First-principles data

## AlHfNbO6 (P42nm), (100) surface, 4.7 Å film
rMS-RPBEl results
ionization energy: 7.46 eV

## Sn5S8Se2 (C2/m, No. 12), ultrathin sheet, N = 2 layers
HSE12+SOC results
ionization energy: 6.93 eV

## full-Heusler Sr2AuBi, (1 1 0)-oriented surface, 5.6 Å thick film
HSE12s results
ionization energy: 3.20 eV

## ZrP2O7 (zirconium(IV) pyrophosphate) (Pnnm, No. 58), (0 0 1)-oriented surface, 8.2 Å thick film
r²SCAN+rVV10 results
ionization energy: 7.49 eV

## wolframite-type magnesium molybdate, (1 1 0)-oriented surface, 10.9 Å thick film
TASK results
ionization energy: 7.97 eV

## GaAlBi2 (R3m, No. 160), (11-20)-oriented surface, 11.2 Å thick film
GGA-PBEsol results
ionization energy: 4.20 eV

## NiPbF6 (R-3, No. 148), (10-10)-oriented surface, 6.0 Å thick film
r²SCAN+rVV10 results
ionization energy: 8.24 eV

## Rb3HCl2, (11-20) film, about 9 Å thick ({110} on the underlying cubic axes), with Cs for the outermost Rb
r²SCAN results
ionization energy: 3.85 eV